[r2SCAN meta-GGA] amorphous In-Ga-Zn oxide (In:Ga:Zn = 3:2:1), In atom (bonded to 6 O; 3.65 Å from the defect) (the higher in shift of 2 such) at interstitial H (charge -1; as H on metal; nearest metals Ga at 1.6 Å, Ga at 2.9 Å, In at 3.0 Å, Zn at 3.5 Å and Ga at 3.5 Å) (remark: not checked against measurements; a learned potential made the glass; usually not the lowest form at this charge; without the cell's charged background, about 0.2 eV higher per unit of positive charge; with the core hole its sign may differ): initial-state ΔBE(In 1s) vs. the In mean in the defect-free film = -0.21 eV, initial-state In 1s core-level binding energy shift relative to the same atom in the defect-free structure = -0.04 eV
[r2SCAN meta-GGA] amorphous In-Zn mixed oxide with a molar In-to-Zn ratio of 2:1, In atom (bonded to 6 O; 2.72 Å from the defect) at interstitial H (charge -1; as H on metal; nearest metals Zn at 1.7 Å, In at 1.9 Å, In at 2.7 Å, In at 3.1 Å and In at 3.2 Å) (remark: not checked against measurements; a learned potential made the glass; usually not the lowest form at this charge; without the cell's charged background, about 0.2 eV higher per unit of positive charge; with the core hole its sign may differ): initial-state ΔBE(In 1s) vs. the In mean in the defect-free film = 0.26 eV, initial-state In 1s core-level binding energy shift relative to the same atom in the defect-free structure = -0.05 eV
[r2SCAN meta-GGA] amorphous In-Ga mixed oxide with a molar In-to-Ga ratio of 2:1, In atom (bonded to 6 O; 3.87 Å from the defect) at two interstitial H from a split H2 (charge 0; as one H on metal and a hydroxyl; the metals nearest to either H are In at 1.8 Å, Ga at 2.6 Å, In at 2.7 Å, In at 2.7 Å and In at 2.8 Å) (remark: not checked against measurements; a learned potential made the glass; with the core hole its sign may differ): initial-state ΔBE(In 1s) vs. the In mean in the defect-free film = 0.23 eV, initial-state In 1s core-level binding energy shift relative to the same atom in the defect-free structure = 0.03 eV
[r2SCAN meta-GGA] amorphous In-Ga mixed oxide with a molar In-to-Ga ratio of 3:1, In atom (bonded to 5 O; to 6 O without the defect; 2.76 Å from the defect) at interstitial H (charge +1; as a hydroxyl; nearest metals In at 2.7 Å, In at 2.7 Å, In at 2.8 Å, In at 2.9 Å and In at 3.0 Å) (remark: not checked against measurements; a learned potential made the glass; includes a lasting rearrangement of the glass; without the cell's charged background, about 0.2 eV higher per unit of positive charge; with the core hole its sign may differ): initial-state ΔBE(In 1s) vs. the In mean in the defect-free film = 0.03 eV, initial-state In 1s core-level binding energy shift relative to the same atom in the defect-free structure = 0.02 eV
[r2SCAN meta-GGA] amorphous In-Ga mixed oxide with a molar In-to-Ga ratio of 1:1, In atom (bonded to 5 O; to 6 O without the defect; 1.93 Å from the defect) at an O vacancy with one H 2.6 Å away (charge -1; as H on metal; the missing O was bonded to 2 In and 1 Ga; the metals nearest to the vacant site are Ga at 1.6 Å, In at 1.9 Å, In at 2.0 Å, Ga at 3.6 Å and In at 3.7 Å) (remark: not checked against measurements; a learned potential made the glass; metals trap two of the electrons, and in HSE06 such forms are almost never as stable as charge +1; without the cell's charged background, about 0.2 eV higher per unit of positive charge; with the core hole its sign may differ): initial-state ΔBE(In 1s) vs. the In mean in the defect-free film = 0.01 eV, initial-state In 1s core-level binding energy shift relative to the same atom in the defect-free structure = 0.52 eV
[r2SCAN meta-GGA] amorphous 3:1:1 indium-gallium-zinc oxide, In atom (bonded to 5 O; 3.74 Å from the defect) at an O vacancy with one H 4.0 Å away (charge -1; as H on metal; the missing O was bonded to 2 In and 2 Zn; the metals nearest to the vacant site are Ga at 1.6 Å, In at 1.6 Å, Zn at 2.1 Å, Ga at 3.2 Å and Zn at 3.4 Å) (remark: not checked against measurements; a learned potential made the glass; it may ionize in a larger cell; metals trap two of the electrons, and in HSE06 such forms are almost never as stable as charge +1; without the cell's charged background, about 0.2 eV higher per unit of positive charge; with the core hole its sign may differ): initial-state ΔBE(In 1s) vs. the In mean in the defect-free film = -0.18 eV, initial-state In 1s core-level binding energy shift relative to the same atom in the defect-free structure = -0.02 eV
[r2SCAN meta-GGA] non-crystalline InGaZnO4, In atom (bonded to 5 O; 3.42 Å from the defect) at an O vacancy holding one H (charge -1; as H on metal; the missing O was bonded to 2 Ga and 1 Zn; nearest metals Ga at 1.4 Å, Zn at 1.9 Å, Ga at 2.3 Å, Ga at 3.0 Å and Zn at 3.4 Å) (remark: not checked against measurements; a learned potential made the glass; it may ionize in a larger cell; metals trap two of the electrons, and in HSE06 such forms are almost never as stable as charge +1; without the cell's charged background, about 0.2 eV higher per unit of positive charge; with the core hole its sign may differ): initial-state ΔBE(In 1s) vs. the In mean in the defect-free film = -0.38 eV, initial-state In 1s core-level binding energy shift relative to the same atom in the defect-free structure = -0.15 eV